Relaxed structures from a DFT study of Mg on Sc's site in ScAl7N8 (Cm)

They can include metastable forms and reference structures, such as a clean host or a free molecule. Learned potentials proposed many of the starting structures, and made any amorphous part.

A periodic cell (Al28MgN32Sc3, charge -1), relaxed in r2SCAN:
64
Lattice="-5.0116 6.3218 5.4805 5.0116 6.3218 -5.4805 -5.0257 6.3218 -5.484" pbc="T T T"
Al 0.017 11.058 -8.249
N -0.633 9.489 -7.426
Al -2.519 9.488 -7.326
Al -2.445 12.643 -7.306
N -0.531 12.644 -7.298
Al -2.519 15.799 -7.325
Mg -4.987 6.321 -5.484
Al 0.009 6.32 -5.458
N 1.948 6.322 -5.468
Al -4.997 9.447 -5.452
N -3.038 9.485 -5.468
Sc -0.012 9.485 -5.482
N 2.066 9.477 -5.482
N -2.956 12.643 -5.477
Al -4.999 15.84 -5.451
N -3.04 15.801 -5.468
Al -2.489 7.869 -4.553
Al 2.584 7.894 -4.552
N -0.595 7.811 -4.493
N -5.593 7.963 -4.515
N -5.605 10.962 -4.5
Al -2.469 11.073 -4.533
N -0.585 11.156 -4.482
Al -2.47 14.214 -4.534
N -5.605 14.324 -4.5
N -5.594 17.324 -4.513
Al -4.995 7.906 -2.77
N -3.08 4.728 -2.727
Al 0.03 4.756 -2.739
N 1.94 4.76 -2.731
N -3.081 7.916 -2.727
Al 0.029 7.886 -2.738
N 1.94 7.883 -2.731
Al -4.99 11.043 -2.736
N -3.079 11.05 -2.721
Al 0.024 11.106 -2.703
Al -4.99 14.243 -2.736
N -3.08 14.237 -2.721
N -0.628 6.321 -1.94
N -5.645 9.475 -1.946
N -0.615 12.644 -1.896
Al -2.439 3.165 -1.828
N -0.523 3.162 -1.826
Al -2.515 6.323 -1.848
Al -2.439 9.479 -1.828
N -0.522 9.48 -1.827
Al -7.476 12.643 -1.811
N -5.547 12.643 -1.835
Al -2.478 12.643 -1.821
Al -4.987 6.321 0.031
N -3.029 6.322 0.016
Sc -0.006 6.321 0.001
Sc -5.023 9.481 -0.003
N -2.947 9.487 -0.002
N -7.956 12.644 -0.009
Al -2.463 4.721 0.945
Al -2.464 7.922 0.946
Al -7.503 11.097 0.926
Al -2.429 11.07 0.927
N -5.598 7.809 0.998
N -5.609 11.152 0.987
N -3.072 4.749 2.755
Al -4.987 7.86 2.776
N -3.072 7.893 2.756

A periodic cell (Al28MgN32Sc3, charge +1), relaxed in r2SCAN with forces of up to 0.17 eV/Å left:
64
Lattice="-5.0116 6.3218 5.4805 5.0116 6.3218 -5.4805 -5.0257 6.3218 -5.484" pbc="T T T"
Al 0.016 11.071 -8.242
N -0.633 9.503 -7.436
Al -2.524 9.495 -7.339
Al -2.445 12.653 -7.309
N -0.523 12.653 -7.307
N -2.914 6.333 -5.476
Al 0.012 6.331 -5.461
N 1.959 6.329 -5.468
Al -4.997 9.486 -5.465
N -3.021 9.505 -5.475
Sc -0.016 9.495 -5.493
N 2.076 9.484 -5.483
N -2.955 12.655 -5.487
Al -5.001 15.827 -5.463
N -3.022 15.804 -5.476
Al 2.569 7.903 -4.563
N -0.595 7.818 -4.505
Al -2.498 7.907 -4.54
N -5.573 7.994 -4.515
N -5.599 10.98 -4.499
Al -2.469 11.1 -4.535
N -0.58 11.163 -4.491
Al -2.469 14.21 -4.536
N -5.603 14.334 -4.501
N -5.574 17.322 -4.52
Al -4.99 7.912 -2.754
N -3.076 4.735 -2.724
Al 0.024 4.771 -2.746
N 1.953 4.769 -2.744
N -3.072 7.926 -2.723
Al 0.025 7.892 -2.747
N 1.953 7.893 -2.744
Al -4.994 11.053 -2.739
N -3.075 11.065 -2.72
Al 0.025 11.098 -2.719
N -3.076 14.242 -2.721
Al -4.997 14.254 -2.741
N -5.644 9.482 -1.952
N -0.619 6.332 -1.948
Al -7.535 9.489 -1.86
N -0.62 12.653 -1.928
Al -2.441 3.171 -1.83
N -0.512 3.177 -1.832
Al -2.511 6.33 -1.846
Al -2.441 9.492 -1.829
N -0.512 9.485 -1.833
Al -7.485 12.653 -1.836
N -5.547 12.654 -1.824
Al -2.498 12.654 -1.824
Al -4.982 6.331 0.025
N -3.018 6.33 0.013
Sc -0.006 6.335 -0.007
Sc -5.028 9.49 -0.01
N -2.938 9.5 -0.004
Al -2.463 4.733 0.942
Al -2.465 7.93 0.941
Al -7.513 11.079 0.94
Al -2.437 11.077 0.918
N -5.592 7.82 0.989
N -5.61 11.167 0.977
N -3.07 4.763 2.753
Al -4.988 7.885 2.761
N -3.07 7.899 2.752
Mg -5.003 6.328 5.465

A periodic cell (Al28MgN32Sc3, atomic moments summing to 0.7 μB), relaxed in r2SCAN with forces of up to 0.18 eV/Å left:
64
Lattice="-5.0116 6.3218 5.4805 5.0116 6.3218 -5.4805 -5.0257 6.3218 -5.484" pbc="T T T"
Al 0.02 11.06 -8.234
N -0.634 9.493 -7.425
Al -2.52 9.488 -7.332
Al -2.446 12.643 -7.311
N -0.53 12.643 -7.299
Al -2.52 15.798 -7.332
N -2.925 6.321 -5.474
Al 0.024 6.321 -5.457
N 1.957 6.322 -5.47
Al -4.996 9.465 -5.459
N -3.034 9.492 -5.472
Sc -0.014 9.483 -5.482
N 2.069 9.472 -5.479
N -2.957 12.643 -5.486
Al -4.996 15.821 -5.459
N -3.034 15.795 -5.473
Al 2.581 7.892 -4.557
N -0.609 7.801 -4.498
Al -2.501 7.904 -4.532
N -5.574 7.971 -4.514
N -5.606 10.964 -4.495
Al -2.47 11.083 -4.534
N -0.585 11.154 -4.486
Al -2.47 14.204 -4.535
N -5.606 14.323 -4.495
N -5.573 17.316 -4.514
Al -4.992 7.905 -2.754
N -3.079 4.727 -2.718
Al 0.027 4.761 -2.74
N 1.945 4.759 -2.741
N -3.08 7.916 -2.718
Al 0.027 7.882 -2.74
N 1.945 7.884 -2.741
Al -4.992 11.04 -2.735
N -3.08 11.055 -2.72
Al 0.023 11.094 -2.71
Al -4.993 14.246 -2.734
N -3.08 14.232 -2.721
N -0.625 6.321 -1.942
N -5.645 9.472 -1.945
N -0.608 12.643 -1.904
Al -2.44 3.159 -1.825
N -0.52 3.168 -1.828
Al -2.512 6.322 -1.838
Al -2.44 9.484 -1.825
N -0.52 9.475 -1.828
Al -7.487 12.643 -1.841
N -5.559 12.643 -1.819
Al -2.48 12.643 -1.824
Al -4.984 6.321 0.032
N -3.026 6.321 0.02
Sc -0.008 6.321 0.001
Sc -5.026 9.482 -0.002
N -2.942 9.493 0.001
Al -2.464 4.721 0.945
Al -2.464 7.922 0.945
Al -7.513 11.06 0.949
Al -2.431 11.073 0.923
N -5.597 7.81 0.995
N -5.62 11.164 0.982
N -3.075 4.75 2.756
Al -4.989 7.87 2.77
N -3.075 7.893 2.756
Mg -5.007 6.322 5.473

A periodic cell (Al56MgN64Sc7, charge -1), relaxed in r2SCAN:
128
Lattice="-10.0372 -6.3218 -0.0035 10.0372 -6.3218 0.0035 0.0141 -6.3218 10.9645" pbc="T T T"
Al 0.028 -9.52 0.034
N 1.989 -9.481 0.015
Sc 5.014 -9.478 0.004
Mg -9.997 -6.322 -0.004
Al -4.997 -6.322 0.028
N -3.032 -6.322 0.015
Al 5.046 -6.321 0.033
N 6.969 -6.321 0.018
N 1.989 -3.163 0.015
Sc 5.014 -3.165 0.003
Al 0.028 -3.124 0.034
Al -2.425 -11.072 0.928
Al 2.537 -11.097 0.933
Al -7.5 -7.869 0.929
Al -2.465 -7.923 0.941
Al 2.543 -7.892 0.942
Al 7.612 -7.893 0.932
Al 2.544 -4.751 0.942
Al -2.465 -4.72 0.941
N -0.566 -10.998 0.971
N -0.581 -8 0.987
N -5.598 -7.814 0.988
N 4.423 -7.807 0.994
N -5.598 -4.829 0.988
N 4.423 -4.835 0.994
N -0.581 -4.642 0.987
N -0.566 -1.645 0.971
Al -4.981 -11.084 2.742
Al 0.032 -11.059 2.713
Al -4.985 -7.885 2.743
Al 0.03 -7.926 2.747
Al 5.056 -7.881 2.745
Al -4.985 -4.759 2.743
Al 0.03 -4.717 2.747
Al 0.032 -1.586 2.712
N -3.076 -11.079 2.75
N 1.948 -11.049 2.759
N -8.089 -7.917 2.756
N -3.073 -7.889 2.757
N 1.939 -7.917 2.757
N 6.961 -7.886 2.754
N -3.074 -4.754 2.757
N 1.939 -4.727 2.757
N -0.619 -9.49 3.544
N -5.639 -6.322 3.545
N 4.391 -6.322 3.547
N -0.62 -3.154 3.544
Al 2.509 -12.644 3.638
Al -2.501 -9.49 3.636
Al 7.536 -9.476 3.638
Al 2.507 -6.322 3.64
Al -2.43 -12.644 3.651
N -0.516 -12.644 3.666
Al -7.455 -9.479 3.652
N -5.534 -9.483 3.661
Al 2.582 -9.486 3.655
N 4.504 -9.482 3.665
Al -2.435 -6.322 3.658
N -0.518 -6.322 3.663
N -2.948 -12.643 5.479
Al 0.04 -12.644 5.504
N 1.996 -12.644 5.502
Sc 5.022 -12.643 5.482
N -7.962 -9.483 5.478
Al -4.976 -9.484 5.509
N -3.022 -9.481 5.498
Sc 0.001 -9.48 5.479
N 2.075 -9.483 5.482
Al 5.061 -9.482 5.512
N 7.015 -9.484 5.501
N -2.943 -6.322 5.484
Al 0.042 -6.322 5.518
N 1.997 -6.322 5.499
Sc 5.017 -6.322 5.48
Sc 0.001 -3.163 5.479
Al -2.457 -14.208 6.426
Al 2.561 -14.24 6.429
Al -2.457 -11.078 6.426
Al 7.588 -11.08 6.439
Al -7.479 -11.048 6.431
Al 2.561 -11.047 6.429
Al -2.449 -7.885 6.435
Al 2.558 -7.917 6.434
N -0.574 -14.13 6.47
N -0.574 -11.157 6.469
N -5.592 -10.969 6.469
N 4.446 -10.969 6.474
N -5.591 -7.996 6.47
N 4.446 -7.996 6.472
N -0.567 -7.809 6.479
N -0.567 -4.834 6.478
Al -4.981 -14.241 8.231
N -3.07 -14.24 8.236
Al 0.036 -14.211 8.232
N 1.946 -14.208 8.238
N -8.082 -11.075 8.235
Al 0.036 -11.077 8.232
N 1.946 -11.08 8.238
N 6.97 -11.053 8.245
Al -4.982 -11.045 8.232
N -3.07 -11.047 8.236
Al 5.064 -11.047 8.237
Al -4.974 -7.918 8.233
N -3.068 -7.913 8.241
N 1.955 -7.891 8.238
Al 0.039 -7.861 8.262
Al 0.039 -4.783 8.262
N -0.62 -12.644 9.025
N -5.636 -9.48 9.026
N 4.402 -9.484 9.029
Al -2.423 -15.809 9.141
N -0.511 -15.8 9.143
Al 2.514 -15.806 9.127
N -5.527 -12.643 9.139
Al -2.505 -12.643 9.123
Al 2.588 -12.644 9.141
N 4.499 -12.643 9.144
Al -2.423 -9.478 9.141
N -0.51 -9.487 9.142
Al 2.514 -9.481 9.127
N -0.599 -6.322 9.064
Al -7.463 -12.644 9.16
Al 7.579 -12.644 9.153
N -2.938 -15.809 10.962
N -7.938 -12.644 10.96
Sc 0.002 -12.644 10.963
N 2.072 -12.643 10.963
N -2.939 -9.477 10.962

A periodic cell (Al28MgN32Sc3, charge -1), relaxed in HSE06 with forces of up to 0.12 eV/Å left:
64
Lattice="-5.0116 6.3218 5.4805 5.0116 6.3218 -5.4805 -5.0257 6.3218 -5.484" pbc="T T T"
Al 0.012 11.051 -8.246
N -0.63 9.485 -7.41
Al -2.519 9.481 -7.332
Al -2.44 12.643 -7.318
N -0.525 12.643 -7.297
N -2.95 6.32 -5.483
Al 0.005 6.323 -5.456
N 1.939 6.321 -5.465
Al -4.997 9.449 -5.45
N -3.033 9.489 -5.471
Sc -0.007 9.48 -5.478
N 2.058 9.48 -5.485
N -2.958 12.644 -5.488
Al -4.995 15.836 -5.451
N -3.031 15.798 -5.471
Al -2.495 7.869 -4.551
Al 2.58 7.895 -4.553
N -0.598 7.82 -4.499
N -5.595 7.97 -4.509
N -5.597 10.973 -4.505
Al -2.468 11.078 -4.534
N -0.581 11.15 -4.491
Al -2.467 14.209 -4.534
N -5.596 14.314 -4.504
N -5.593 17.316 -4.511
Al -4.999 7.914 -2.764
N -3.083 4.727 -2.723
Al 0.027 4.759 -2.743
N 1.939 4.756 -2.729
N -3.082 7.914 -2.723
Al 0.028 7.885 -2.743
N 1.94 7.887 -2.729
Al -4.993 11.045 -2.735
N -3.081 11.052 -2.724
Al 0.019 11.101 -2.706
Al -4.993 14.242 -2.734
N -3.081 14.235 -2.725
N -0.622 6.322 -1.932
Al -7.531 9.483 -1.852
N -5.641 9.481 -1.929
N -0.619 12.642 -1.907
Al -2.437 3.16 -1.83
N -0.521 3.168 -1.825
Al -2.512 6.32 -1.847
Al -2.438 9.482 -1.83
N -0.522 9.476 -1.825
Al -7.481 12.644 -1.804
N -5.553 12.643 -1.833
Al -2.483 12.644 -1.816
Al -4.983 6.322 0.032
N -3.023 6.321 0.019
Sc -0.001 6.322 -0.003
Sc -5.018 9.484 0.003
N -2.951 9.486 -0.003
Mg -10.007 12.644 -0.005
Al -2.458 4.717 0.948
Al -2.458 7.925 0.947
Al -7.504 11.095 0.93
Al -2.429 11.071 0.928
N -5.591 7.815 0.991
N -5.607 11.145 0.98
N -3.075 4.756 2.753
Al -4.993 7.863 2.776
N -3.076 7.888 2.752

A periodic cell (Al28MgN32Sc3, charge +1), relaxed in HSE06 with forces of up to 0.11 eV/Å left:
64
Lattice="-5.0116 6.3218 5.4805 5.0116 6.3218 -5.4805 -5.0257 6.3218 -5.484" pbc="T T T"
Al 0.019 11.071 -8.236
N -0.627 9.504 -7.423
Al -2.521 9.498 -7.341
Al -2.443 12.654 -7.308
N -0.522 12.653 -7.305
N -2.914 6.333 -5.477
Al 0.014 6.333 -5.461
N 1.96 6.332 -5.474
Al -5.001 9.485 -5.466
N -3.022 9.5 -5.477
Sc -0.016 9.499 -5.488
N 2.07 9.484 -5.483
N -2.963 12.653 -5.488
Al -5.003 15.822 -5.463
N -3.023 15.807 -5.475
Al 2.568 7.904 -4.566
N -0.595 7.819 -4.507
Al -2.501 7.912 -4.536
N -5.567 7.985 -4.52
N -5.599 10.98 -4.504
Al -2.47 11.097 -4.54
N -0.581 11.161 -4.493
Al -2.47 14.208 -4.54
N -5.599 14.326 -4.501
N -5.567 17.324 -4.52
Al -4.992 7.911 -2.755
N -3.072 4.738 -2.722
Al 0.025 4.774 -2.746
N 1.956 4.77 -2.746
N -3.073 7.925 -2.723
Al 0.023 7.891 -2.745
N 1.954 7.893 -2.746
Al -4.998 11.049 -2.743
N -3.075 11.062 -2.724
Al 0.022 11.098 -2.719
N -3.073 14.244 -2.723
Al -4.997 14.258 -2.741
N -0.616 6.331 -1.942
Al -7.534 9.487 -1.859
N -5.639 9.48 -1.945
N -0.616 12.655 -1.922
Al -2.439 3.172 -1.828
N -0.511 3.18 -1.834
Al -2.51 6.332 -1.84
Al -2.439 9.491 -1.828
N -0.511 9.485 -1.833
Al -7.488 12.653 -1.846
N -5.548 12.653 -1.823
Al -2.499 12.653 -1.83
Al -4.984 6.332 0.029
N -3.02 6.333 0.016
Sc -0.007 6.333 -0.005
Sc -5.029 9.49 -0.008
N -2.943 9.501 -0.003
Al -2.464 4.734 0.941
Al -2.464 7.931 0.942
Al -7.513 11.074 0.944
Al -2.439 11.079 0.914
N -5.592 7.826 0.987
N -5.608 11.169 0.974
N -3.071 4.761 2.754
Al -4.988 7.887 2.76
N -3.07 7.902 2.754
Mg -5.009 6.329 5.462

A periodic cell (Al28MgN32Sc3, charge +1, net moment 2 μB), relaxed in HSE06 with forces of up to 0.17 eV/Å left:
64
Lattice="-5.0116 6.3218 5.4805 5.0116 6.3218 -5.4805 -5.0257 6.3218 -5.484" pbc="T T T"
Al 0.031 11.065 -8.22
N -0.624 9.502 -7.423
Al -2.508 9.497 -7.349
Al -2.453 12.647 -7.312
N -0.53 12.644 -7.296
Al -2.527 15.804 -7.34
N -2.903 6.333 -5.476
Al 0.023 6.326 -5.471
N 1.965 6.33 -5.476
Al -4.95 9.513 -5.521
N -3.025 9.498 -5.479
Sc -0.019 9.501 -5.491
N 2.055 9.472 -5.481
N -2.971 12.652 -5.491
Al -4.976 15.835 -5.471
N -3.028 15.806 -5.478
N -0.605 7.815 -4.51
Al -2.479 7.948 -4.51
Al 2.493 7.901 -4.547
N -5.608 8.038 -4.469
N -5.599 10.947 -4.512
Al -2.463 11.103 -4.539
N -0.579 11.162 -4.489
Al -2.467 14.208 -4.543
N -5.597 14.341 -4.51
N -5.562 17.352 -4.509
N -3.077 4.729 -2.715
Al 0.027 4.777 -2.748
N 1.939 4.767 -2.747
Al -4.96 7.892 -2.688
N -3.073 7.926 -2.715
Al 0.016 7.888 -2.732
N 1.928 7.89 -2.739
Al -4.982 11.039 -2.747
N -3.075 11.061 -2.727
Al 0.028 11.103 -2.719
N -3.078 14.242 -2.73
Al -4.987 14.262 -2.745
N -5.645 9.465 -1.962
N -0.62 6.328 -1.928
Al -7.473 12.653 -1.896
N -0.6 12.667 -1.917
Al -2.436 3.158 -1.826
N -0.519 3.176 -1.841
Al -2.5 6.321 -1.838
Al -2.429 9.504 -1.817
N -0.517 9.491 -1.827
N -5.559 12.645 -1.833
Al -2.483 12.657 -1.844
Al -4.976 6.329 0.034
N -3.017 6.329 0.017
Sc -0.009 6.333 0.002
Sc -5.026 9.492 -0.012
N -2.954 9.512 0
Mg -0.036 12.653 -0.047
Al -2.464 4.721 0.935
Al -2.457 7.94 0.933
Al -2.444 11.081 0.931
N -5.59 7.828 0.976
Al -7.502 11.038 0.97
N -5.623 11.167 0.967
N -3.071 4.756 2.744
Al -4.982 7.889 2.744
N -3.071 7.904 2.742

A periodic cell (Al28MgN32Sc3, net moment 1 μB), relaxed in HSE06:
64
Lattice="-5.0116 6.3218 5.4805 5.0116 6.3218 -5.4805 -5.0257 6.3218 -5.484" pbc="T T T"
Al 0.015 11.057 -8.234
N -0.631 9.492 -7.415
Al -2.518 9.486 -7.329
Al -2.448 12.643 -7.313
N -0.532 12.643 -7.3
Al -2.518 15.8 -7.329
N -2.879 6.321 -5.479
Al 0.029 6.322 -5.459
N 1.957 6.321 -5.466
Al -4.999 9.463 -5.457
N -3.041 9.498 -5.469
Sc -0.01 9.478 -5.483
N 2.061 9.468 -5.477
N -2.965 12.643 -5.488
Al -5 15.823 -5.457
N -3.041 15.788 -5.47
N -0.624 7.802 -4.505
Al -2.504 7.949 -4.506
Al 2.588 7.896 -4.548
N -5.565 7.969 -4.513
N -5.604 10.97 -4.499
Al -2.468 11.089 -4.537
N -0.582 11.147 -4.492
Al -2.468 14.198 -4.537
N -5.604 14.317 -4.499
N -5.565 17.318 -4.512
Al -4.996 7.908 -2.753
N -3.083 4.722 -2.711
Al 0.024 4.764 -2.738
N 1.942 4.754 -2.737
N -3.083 7.921 -2.711
Al 0.024 7.879 -2.738
N 1.942 7.889 -2.737
Al -4.989 11.034 -2.737
N -3.075 11.055 -2.721
Al 0.023 11.093 -2.717
N -3.075 14.232 -2.721
Al -4.989 14.253 -2.737
N -0.624 6.321 -1.931
N -5.642 9.473 -1.934
Al -7.471 12.643 -1.896
N -0.594 12.643 -1.909
Al -2.437 3.155 -1.817
N -0.522 3.167 -1.83
Al -2.511 6.322 -1.84
Al -2.436 9.488 -1.817
N -0.522 9.476 -1.83
N -5.559 12.643 -1.822
Al -2.476 12.643 -1.825
Al -4.988 6.321 0.03
N -3.029 6.321 0.016
Sc -0.006 6.321 0.003
Sc -5.022 9.487 -0.002
N -2.95 9.497 0.003
Mg -0.05 12.643 -0.004
Al -2.463 4.717 0.936
Al -2.463 7.926 0.936
Al -2.424 11.069 0.933
N -5.594 7.817 0.988
Al -7.516 11.015 0.975
N -5.635 11.163 0.975
N -3.073 4.749 2.749
N -3.073 7.894 2.749
Al -4.989 7.872 2.764

A periodic cell (Al28MgN32Sc3, charge -1), relaxed in DD-RSH-CAM with forces of up to 0.13 eV/Å left:
64
Lattice="-5.0116 6.3218 5.4805 5.0116 6.3218 -5.4805 -5.0257 6.3218 -5.484" pbc="T T T"
Al 0.011 11.05 -8.248
N -0.63 9.485 -7.411
Al -2.519 9.481 -7.333
Al -2.439 12.643 -7.318
N -0.526 12.643 -7.297
N -2.95 6.32 -5.482
Al 0.004 6.323 -5.454
N 1.939 6.321 -5.464
N -3.031 9.489 -5.471
Sc -0.006 9.48 -5.478
N 2.06 9.48 -5.485
N -2.957 12.644 -5.488
N -3.03 15.798 -5.471
Al -4.998 9.448 -5.449
Al -4.995 15.837 -5.45
Al -2.494 7.867 -4.551
Al 2.582 7.895 -4.553
N -0.599 7.82 -4.498
N -5.596 7.97 -4.509
N -5.597 10.972 -4.504
Al -2.466 11.079 -4.533
N -0.581 11.151 -4.49
Al -2.465 14.208 -4.534
N -5.596 14.315 -4.503
N -5.593 17.315 -4.511
Al -5 7.914 -2.766
N -3.084 4.727 -2.723
Al 0.026 4.761 -2.745
N 1.938 4.755 -2.729
N -3.083 7.914 -2.723
Al 0.027 7.883 -2.745
N 1.939 7.887 -2.729
Al -4.994 11.043 -2.736
N -3.082 11.052 -2.724
Al 0.019 11.102 -2.706
Al -4.994 14.244 -2.735
N -3.082 14.234 -2.725
N -0.623 6.322 -1.932
Al -7.53 9.484 -1.853
N -5.641 9.48 -1.93
N -0.62 12.642 -1.908
Al -2.435 3.16 -1.83
N -0.522 3.169 -1.825
Al -2.512 6.32 -1.848
Al -2.436 9.482 -1.83
N -0.523 9.475 -1.826
Al -7.481 12.644 -1.803
N -5.554 12.643 -1.833
Al -2.483 12.644 -1.816
Al -4.984 6.322 0.034
N -3.022 6.321 0.02
Sc 0 6.322 -0.003
Sc -5.016 9.484 0.003
N -2.95 9.486 -0.003
Mg -10.008 12.644 -0.005
Al -2.456 4.716 0.949
Al -2.455 7.926 0.948
Al -7.503 11.097 0.931
Al -2.428 11.071 0.928
N -5.592 7.814 0.992
N -5.608 11.146 0.98
N -3.076 4.756 2.753
Al -4.993 7.862 2.776
N -3.077 7.888 2.751

A periodic cell (Al28MgN32Sc3, charge +1), relaxed in DD-RSH-CAM with forces of up to 0.16 eV/Å left:
64
Lattice="-5.0116 6.3218 5.4805 5.0116 6.3218 -5.4805 -5.0257 6.3218 -5.484" pbc="T T T"
Al 0.018 11.072 -8.227
N -0.628 9.506 -7.42
Al -2.52 9.495 -7.341
Al -2.442 12.653 -7.313
N -0.525 12.654 -7.304
N -2.884 6.332 -5.472
Al 0.014 6.332 -5.461
N 1.961 6.333 -5.474
Al -5.002 9.487 -5.467
N -3.023 9.505 -5.475
Sc -0.017 9.496 -5.487
N 2.072 9.478 -5.484
N -2.959 12.654 -5.493
Al -5.002 15.82 -5.468
N -3.022 15.802 -5.477
Al 2.57 7.904 -4.566
N -0.602 7.809 -4.507
Al -2.508 7.938 -4.523
N -5.552 7.984 -4.518
N -5.6 10.978 -4.503
Al -2.463 11.104 -4.54
N -0.579 11.16 -4.496
Al -2.462 14.204 -4.54
N -5.599 14.328 -4.504
N -5.555 17.32 -4.516
N -3.074 4.734 -2.719
Al 0.017 4.779 -2.739
N 1.952 4.766 -2.748
Al -4.993 7.913 -2.748
N -3.073 7.928 -2.72
Al 0.017 7.886 -2.74
N 1.954 7.896 -2.749
Al -4.999 11.037 -2.745
N -3.075 11.07 -2.724
Al 0.019 11.101 -2.723
N -3.075 14.239 -2.725
Al -4.999 14.27 -2.746
N -0.618 6.333 -1.936
Al -7.531 9.491 -1.863
N -5.641 9.478 -1.941
Al -7.498 12.655 -1.874
N -0.602 12.654 -1.915
Al -2.439 3.165 -1.827
N -0.514 3.179 -1.835
Al -2.511 6.331 -1.842
Al -2.441 9.498 -1.827
N -0.516 9.485 -1.836
N -5.553 12.654 -1.819
Al -2.49 12.655 -1.831
Al -4.981 6.333 0.034
N -3.019 6.331 0.012
Sc 0 6.33 0.001
Sc -5.028 9.491 -0.008
N -2.939 9.507 -0.003
Mg -0.034 12.653 -0.02
Al -2.459 4.73 0.935
Al -2.459 7.932 0.934
Al -2.442 11.081 0.916
N -5.59 7.828 0.984
Al -7.52 11.047 0.959
N -5.614 11.177 0.974
N -3.072 4.762 2.747
N -3.072 7.903 2.746
Al -4.992 7.885 2.758

A periodic cell (Al28MgN32Sc3, charge +1, net moment 2 μB), relaxed in DD-RSH-CAM with forces of up to 0.18 eV/Å left:
64
Lattice="-5.0116 6.3218 5.4805 5.0116 6.3218 -5.4805 -5.0257 6.3218 -5.484" pbc="T T T"
Al 0.049 11.091 -8.157
N -0.637 9.516 -7.441
Al -2.527 9.503 -7.336
Al -2.453 12.662 -7.307
N -0.531 12.665 -7.294
N -2.89 6.329 -5.473
Al 0.031 6.338 -5.467
N 1.972 6.335 -5.478
Al -4.982 9.471 -5.464
N -3.034 9.501 -5.475
Sc -0.011 9.488 -5.491
N 2.064 9.478 -5.484
N -2.973 12.657 -5.487
Al -4.943 15.785 -5.531
N -3.027 15.811 -5.48
Al 2.58 7.909 -4.551
N -0.616 7.812 -4.516
N -5.558 7.951 -4.509
Al -2.491 7.952 -4.506
N -5.6 10.968 -4.507
Al -2.465 11.099 -4.544
N -0.579 11.155 -4.508
Al -2.46 14.203 -4.537
N -5.602 14.369 -4.51
N -5.615 17.257 -4.465
Al 0.029 7.881 -2.755
N -3.077 4.742 -2.716
Al 0.018 4.775 -2.733
N 1.93 4.773 -2.737
Al -4.985 7.925 -2.745
N -3.08 7.932 -2.713
N 1.942 7.898 -2.746
Al -4.985 11.046 -2.747
N -3.077 11.066 -2.731
Al 0.029 11.099 -2.742
N -3.077 14.245 -2.728
Al -4.983 14.27 -2.746
N -0.617 6.334 -1.931
Al -7.518 9.489 -1.872
N -5.64 9.489 -1.946
N -0.6 12.637 -1.915
Al -7.467 12.654 -1.903
Al -2.427 3.16 -1.82
N -0.519 3.171 -1.829
Al -2.497 6.344 -1.838
Al -2.437 9.504 -1.829
N -0.518 9.487 -1.845
Al -2.484 12.65 -1.848
N -5.561 12.662 -1.828
Al -4.977 6.334 0.038
N -3.014 6.337 0.016
Sc -0.013 6.332 0.005
Sc -5.034 9.486 -0.013
N -2.957 9.512 -0.004
Mg -0.045 12.662 -0.045
Al -2.456 4.724 0.933
Al -2.467 7.946 0.936
Al -2.533 11.084 0.932
N -5.592 7.823 0.991
Al -7.483 11.032 0.977
N -5.615 11.174 0.968
N -3.072 4.76 2.743
N -3.072 7.908 2.748
Al -4.986 7.88 2.76

A periodic cell (Al28MgN32Sc3, net moment 1 μB), relaxed in DD-RSH-CAM with forces of up to 0.14 eV/Å left:
64
Lattice="-5.0116 6.3218 5.4805 5.0116 6.3218 -5.4805 -5.0257 6.3218 -5.484" pbc="T T T"
Al 0.011 11.053 -8.234
N -0.633 9.487 -7.413
Al -2.519 9.492 -7.334
Al -2.445 12.643 -7.309
N -0.532 12.643 -7.301
Al -2.519 15.795 -7.333
N -2.876 6.321 -5.479
Al 0.032 6.321 -5.455
N 1.966 6.321 -5.463
Al -4.999 9.462 -5.454
N -3.038 9.493 -5.47
Sc -0.006 9.483 -5.482
N 2.063 9.473 -5.481
N -2.962 12.643 -5.483
Al -4.999 15.824 -5.454
N -3.038 15.793 -5.47
N -0.619 7.806 -4.507
Al -2.494 7.949 -4.503
Al 2.588 7.905 -4.546
N -5.569 7.969 -4.512
N -5.603 10.971 -4.501
Al -2.465 11.087 -4.537
N -0.581 11.149 -4.491
Al -2.465 14.2 -4.537
N -5.603 14.316 -4.501
N -5.569 17.318 -4.512
Al -5 7.912 -2.753
N -3.086 4.722 -2.714
Al 0.022 4.762 -2.739
N 1.936 4.76 -2.738
N -3.086 7.921 -2.714
Al 0.022 7.88 -2.739
N 1.936 7.883 -2.738
Al -4.991 11.035 -2.74
N -3.079 11.055 -2.724
Al 0.021 11.097 -2.715
N -3.079 14.232 -2.724
Al -4.991 14.252 -2.74
N -0.626 6.322 -1.936
N -5.644 9.477 -1.933
Al -7.466 12.643 -1.897
N -0.601 12.643 -1.905
Al -2.436 3.153 -1.82
N -0.523 3.165 -1.828
Al -2.512 6.321 -1.841
Al -2.436 9.49 -1.82
N -0.523 9.478 -1.828
N -5.561 12.643 -1.821
Al -2.481 12.643 -1.83
Al -4.986 6.322 0.031
N -3.025 6.322 0.018
Sc -0.005 6.321 -0.001
Sc -5.018 9.482 -0.002
N -2.948 9.491 0
Mg -0.077 12.643 -0.001
Al -2.459 4.716 0.939
Al -2.459 7.927 0.939
Al -2.424 11.059 0.934
N -5.593 7.816 0.989
Al -7.506 11.016 0.977
N -5.63 11.159 0.973
N -3.074 4.749 2.751
Al -4.991 7.868 2.765
N -3.074 7.894 2.752
